First-principles data

Crystal; Space group; experiment; Method; Result
Ba2OFCl; Cmme; -; DFT (PBE); "volumetric mass density 4.204 g/cc; average nearest-neighbor distance ⟨dNN⟩ 2.730 Å; unit-cell edge length a 6.239 Å; b 13.96 Å; unit-cell edge length c 6.260 Å; average distance from the Ba site to its 4 nearest neighbors 2.587 Å"
Bi₄Se₃Te₃; C2/m; -; rev-vdW-DF2; "volumetric mass density 7.478 g/cc; average nearest-neighbor distance ⟨dNN⟩ 2.977 Å; unit-cell edge length a 20.46 Å; b 4.294 Å; unit-cell edge length c 7.399 Å; β angle of the conventional unit cell 95.92 deg"
FeNi intermetallic; Pmmn; FeNi (tetrataenite, P4/mmm): density = 8.28 g/cm³; DFT (PBEsol); "volumetric mass density 8.811 g/cc; average nearest-neighbor distance ⟨dNN⟩ 2.436 Å; unit-cell edge length a 2.495 Å; b 3.415 Å; unit-cell edge length c 5.066 Å; average distance from the Fe site to its 12 nearest neighbors 2.489 Å"
TaCoCu intermetallic; Imma; -; r2SCAN meta-GGA; "volumetric mass density 13.08 g/cc; average nearest-neighbor distance ⟨dNN⟩ 2.509 Å; unit-cell edge length a 4.712 Å; b 4.855 Å; unit-cell edge length c 6.738 Å; average distance from the Ta site to its 16 nearest neighbors 2.832 Å"